DFT results

Q: What does r2SCAN+rVV10 give for C18H18CuN8O16 [P-1]?
A: The formation energy from the elements is -0.24 eV atom⁻¹.

Q: What does r²SCAN give for SrFe3Si2 [P63/mmc]?
A: The unscreened free-electron (Drude) plasma energy is 4.39 eV, the unscreened plasma energy (minimum over polarisation directions) is 1.28 eV, the lowest bulk plasmon energy is 15.47 eV, the −Re(ε)/Im(ε) at a wavelength of 633 nm is 0.34, the solar absorptance of an opaque sample is 46 % and the daylight transmittance of a 10 nm film is 41 %.

Q: What does r²SCAN give for LiZrPd [P4/nmm]?
A: The number of 4d electrons per zirconium atom in filled states is 3.0, the occupied Zr 4d band center relative to the Fermi level is -1.71 eV, the number of 4d electrons per palladium atom in filled states is 9.4 and the occupied Pd 4d band center relative to the Fermi level is -3.27 eV.

Task: estimate the HSE06 result for Ba2CaNpO6 [P21/c].
Answer: theoretical energy gap 4.21 eV

Task: estimate the HSE06 result for Na6CoS4 [P6_3mc].
Answer: theoretical min. direct gap 3.25 eV

Task: estimate the r²SCAN result for LaInAl [Pnma].
Answer: DOS at EF 0.46 per eV per atom

Task: estimate the r²SCAN result for CaAu3Sb2 [Immm].
Answer: average Ca Bader charge 1.45 e, average Au Bader charge -0.64 e and average Sb Bader charge 0.23 e

Q: What does r2SCAN+U give for Zn2MnTeO6 [C2/c]?
A: The E above hull is 13 meV/atom, the crystal density is 5.73 g cm⁻³ and the ΔEf with SOC is -1.627 eV atom⁻¹.

Q: What does r2SCAN+U+rVV10 give for RbCuCl3 [C2/c]?
A: The minimum copper–chlorine bond distance d_min is 2.29 angstrom and the minimum rubidium–chlorine bond distance d_min is 3.34 angstrom.

Q: What does r²SCAN give for Na2LiPaS4 [P2/m]?
A: The hole effective mass at 13° from [10−1] is 1.0 mₑ, the hole effective mass at 10° from [101] is 2.4 mₑ and the b-axis hole mass mh,b is 3.6 mₑ.

Q: What does r²SCAN give for Ti3Ta3Ir2 [R32]?
A: The real dielectric function ε1(633 nm) is -2.5 and the imaginary part of the dielectric function at 633 nm is 36.

Q: What does HSE06 give for V12O29 [P-1]?
A: The largest sphere-integrated V moment magnitude is 0.69 μ_B and the largest sphere-integrated O moment magnitude is 0.11 μ_B.